With DFT (r2SCAN), we obtain for CaCuAs2 (Pnma) a reflectance (450 nm) of 40 %, a reflectance (550 nm) of 33 %, a reflectance (633 nm) of 31 % and a reflectance (650 nm) of 31 %.